Computed values

| Crystal | Case | Theory | Remark | Result |
|---|---|---|---|---|
| (101) surface of α-cristobalite SiO2 with 4.9 Q³ silanols/nm² | band of the umbrella of CH3 bonded to Si (one mode per cell) at the reacting site after the step O-H* + SiMe2(NMe2)2 → O-SiMe(NMe2)2* + CH4, in-plane cell area of 1.6 nm² | DFT-PBEsol | not checked against measurements; the product may have lower forms; rough, from few k-points | integrated IR absorption intensity per cell, summed over both in-plane polarisations 41 km/mol |
| otherwise H-terminated Si(111) | band of the umbrella of GeH3 bonded to Si (one mode per cell) at the reacting site after the step GeH4(g) → GeH3* + H* (at two neighbouring top atoms (bare Si and bare Si)), in-plane cell area of 1.2 nm² | DFT-PBEsol | not checked against measurements; the product may have lower forms | IR intensity per cell with the field normal to the surface 72 km/mol |
| β-Si3N4(0001) (NH2: 6.0 nm⁻², NH: 6.0 nm⁻²) | band of the N-H stretch of NH bonded to two Si (one mode per cell) at the reacting site before the step N-HfCl3* + NH3 → N-HfCl2(NH2)* + HCl (earlier: HfCl4 binds at N-H and loses Cl as HCl), in-plane cell area of 1.5 nm² | r²SCAN+rVV10 | not checked against measurements | IR intensity per cell with the field normal to the surface 13 km/mol |
| amorphous HfO2 with 6.7 OH/nm² | band of the bend of OH bonded to two Hf (the 4th highest in wavenumber of 5 such; 2 modes per cell), in-plane cell area of 1.2 nm² | DFT-PBEsol | not checked against measurements; one small patch, and a learned potential made the glass; rough, from few k-points | integrated IR absorption intensity per cell, summed over both in-plane polarisations 300 km/mol |